First-principles data

| compound | symmetry | case | functional | remark | result |
|---|---|---|---|---|---|
| anatase (titanium dioxide) | - | pair made of a F atom occupying an O lattice site and a N atom occupying an O lattice site, charge +1, spin 1/2, about Cs symmetry, nucleus: F with 3 Ti at 2.05 to 2.26 Å, part of the defect, 2.54 Å from the atom with the most spin | PBEsol on HSE06 geometries | this charge is never the stable one; in a test radical the isotropic part was over 25% off the all-electron value | a_iso(¹⁹F) -10.2 MHz; anisotropic ¹⁹F hyperfine constant b (A∥ = a + 2b) -4.62 MHz |
| 4H-silicon carbide | P6_3mc, No. 186 | pair made of a Be atom occupying a Si lattice site and a F atom occupying a C lattice site, 4H polytype, charge 0, spin 1/2, on the hexagonal site of Si and the quasi-cubic site of C, about C1 symmetry, nucleus: F with 2 Si at 1.85 Å, part of the defect, 2.58 Å from the atom with the most spin | r²SCAN on HSE06 geometries | this charge is never the stable one; in a test radical the isotropic part was over 25% off the all-electron value | a_iso(¹⁹F) 1424 MHz; anisotropic ¹⁹F hyperfine constant b (A∥ = a + 2b) 60.8 MHz |
| HZO (HfZrO4) | Pc, No. 7 | pair made of a C atom occupying an O lattice site and a F atom occupying an O lattice site, polar orthorhombic phase, Hf and Zr in alternate (001) planes, charge -2, spin 1/2, on the O site with 1 Hf and 2 Zr at a mean 2.11 Å and the O site with 2 Hf and 2 Zr at a mean 2.19 Å, about C1 symmetry, nucleus: F with 2 Zr at 2.14 to 2.37 Å and 1 Hf at 2.27 Å, part of the defect, 2.14 Å from the atom with the most spin | DD-PBE0 on HSE06 geometries | - | a_iso(¹⁹F) -2.83 MHz; anisotropic ¹⁹F hyperfine constant b (A∥ = a + 2b) 9.65 MHz; spin density integrated over the atom's Voronoi cell 0.017 electrons |
| zircon-type ZrSiO4 | - | pair made of a F atom occupying an O lattice site and a N atom occupying an O lattice site, charge -1, spin 1/2, about Cs symmetry, nucleus: F with 1 Si at 1.67 Å and 2 Zr at 2.26 to 2.57 Å, part of the defect, 2.26 Å from the atom with the most spin | PBEsol on HSE06 geometries | this charge is never the stable one; in a test radical the isotropic part was over 25% off the all-electron value | a_iso(¹⁹F) -12.4 MHz; anisotropic ¹⁹F hyperfine constant b (A∥ = a + 2b) 12.4 MHz |
| quartz (silica) | P3_221, No. 154 | pair made of a Zr atom occupying a Si lattice site and F at an interstitial site, charge 0, spin 1/2, about C1 symmetry, nucleus: F with 1 O at 2.05 Å, 1 Zr at 2.07 Å and 1 Si at 2.34 Å, part of the defect, 2.05 Å from the atom with the most spin | r²SCAN on HSE06 geometries | in a test radical the isotropic part was over 25% off the all-electron value | a_iso(¹⁹F) 349 MHz; anisotropic ¹⁹F hyperfine constant b (A∥ = a + 2b) 451 MHz |
| sinoite (disilicon dinitride oxide) | - | pair made of a F atom occupying an O lattice site and antisite N on the O sublattice, charge +1, spin 1/2, about Cs symmetry, nucleus: F with 2 Si at 1.78 to 1.79 Å, part of the defect, 3.04 Å from the atom with the most spin | r²SCAN on HSE06 geometries | in a test radical the isotropic part was over 25% off the all-electron value | a_iso(¹⁹F) -7.34 MHz; anisotropic ¹⁹F hyperfine constant b (A∥ = a + 2b) 1.21 MHz |
| cubic yttrium oxide | - | pair made of a F atom occupying an O lattice site and a N atom occupying an O lattice site, charge +1, spin 1/2, about C1 symmetry, nucleus: F with 4 Y at 2.33 to 2.53 Å, part of the defect, 2.96 Å from the atom with the most spin | PBEsol on HSE06 geometries | in a test radical the isotropic part was over 25% off the all-electron value | a_iso(¹⁹F) -3.34 MHz; anisotropic ¹⁹F hyperfine constant b (A∥ = a + 2b) 2.82 MHz |